First-principles data

HSE06+D3 gives defect chalcopyrite HgAl2Te4 a computed band gap of 1.8 eV.

In the lab, GeS (Pnma) shows a formation enthalpy of -69 kJ/mol (298 K). HSE06+D3 predicts that orthorhombic GeS (Pnma) has an enthalpy of formation of -0.3 eV per atom.

VASP (PBEsol) predicts that WSe2, doped with 10^18.5 cm⁻³ As, grown at 650 °C with anion share 0.3 has a decimal logarithm of the hole number density per cubic centimetre of 18.19, an acceptor level EA of 0.0789 eV, a log10 of the solid solubility limit in atoms/cm³ of 19.00 and a chemical-potential supersaturation of -0.135 eV.

r²SCAN predicts that Gd2ZrC2Cl (P-3m1) (remark: the magnetic order is undecided) has a site magnetic moment (max.) of 6.93 μB, a saturation magnetisation μ_0M_s of 1.58 T, an absolute value of the spin polarization at EF of 8 % and a ferromagnetic stabilization energy relative to the lowest competing magnetic order of 0.0 meV per magnetic atom.